Simulation summary

Q: What does r²SCAN+rVV10 give for Sc2PCl2 (P-3m1)?
A: The calculated band gap E_g of an isolated single layer is 0.00 eV.